First-principles data

- ZnInGaO4 (space group R3m, rhombohedral), Fe replacing In (Fe_In), RTA at 300 K, ordered configuration, 1×10²⁰ cm⁻³ defects in the +2 charge state with 3 unpaired electrons each, without scattering by free carriers: r2SCAN + T-matrix and Boltzmann transport (remark: this method missed its lab check on dopants that give free carriers; the defect's scattering is probably a little low; leaves out scattering by the defect's spin or reorientation; the change in the bonds probably reaches beyond the atoms calculated; the real, disordered material conducts heat much less well) phonon mean free path (below which 50% of the heat is carried) 230 nm